r²SCAN+rVV10 run on Al2B2N3Sb [Pmm2] finished: computed energy band gap = 0.00 eV
LDA run on ordered In0.6Al0.4N [Imm2] finished: computed energy band gap = 0.76 eV; vs expt.: In0.6Al0.4N (alloy, P63mc): optical gap 2.3 eV (film, 298 K, apparent gap, high residual carrier concentration, optical transmittance)
optB88-vdW run on AlInS3 [Cm] finished: computed energy band gap = 1.03 eV
HSE06@PBE run on SnCdSe2, sheet finished: computed energy band gap = 2.08 eV
HSEsol run on BVO4 [I-4] finished: computed energy band gap = 4.32 eV
PBEsol run on HfGe4SiN8 [R3m], +0.8% isotropic strain within the (10-10) plane finished: computed energy band gap = 1.78 eV
PBEsol run on Al2Ga2InN5 [R3m], -2.4% isotropic strain within the (11-20) plane finished: computed energy band gap = 1.02 eV
HSE06@PBE run on Zn4S2SeTe [P3m1], ordered P3m1 structure with 10% unlike-atom pairs finished: computed energy band gap = 1.05 eV
PBE run on Hf3La4O12 [R-3] finished: computed energy band gap = 4.30 eV
PW91 run on Ir2Ni2GeSi3 [Pm] finished: computed energy band gap = 0.00 eV
LDA run on 2H-tin disulfide [P-3m1], -0.8% isotropic strain within the (0001) plane finished: computed energy band gap = 1.08 eV; vs expt.: unstrained SnS2 (hexagonal, P-3m1): band gap 2.3 eV
GW (G0W0@PBE) run on Sc2GaN3 [P3m1] finished: computed energy band gap = 3.21 eV